Simulation summary

crystal	space group	case	functional	result
cubic BaF2	Fm-3m	-	DFT-LDA	minimum optical phonon frequency ω<sub>min</sub> at the Γ point (imaginary modes negative) 202.4 cm⁻¹
TiNbRu2	P4/mmm	-	SevenNet-l3i5 (machine-learned potential)	minimum optical phonon frequency ω<sub>min</sub> at the Γ point (imaginary modes negative) -65.90 cm⁻¹
AlIn<sub>2</sub>PSb<sub>2</sub>	I-4m2, no. 119	-	DFT (PBEsol)	minimum optical phonon frequency ω<sub>min</sub> at the Γ point (imaginary modes negative) 47.33 cm⁻¹; orientation-averaged phonon thermal conductivity at room temperature 14.76 W m-1 K-1; basal-plane (⊥ c) lattice thermal conductivity at room temperature 16.84 W m-1 K-1; isotopically pure lattice thermal conductivity κ<sub>pure</sub> at room temperature, averaged over x, y and z 14.87 W m-1 K-1
Hf2Pd	I4/mmm	+1% biaxial strain in the (001) plane, other dimensions held	DFT (PBEsol)	minimum optical phonon frequency ω<sub>min</sub> at the Γ point (imaginary modes negative) 110.7 cm⁻¹; phonon-limited in-plane resistivity ρ<sub>ab</sub> at room temperature 15.77 μΩ·cm; e-ph resistivity at room temperature (I ∥ c) 18.03 μΩ·cm; e-ph coupling constant 0.333; electronic mean free path at room temperature 8.405 nm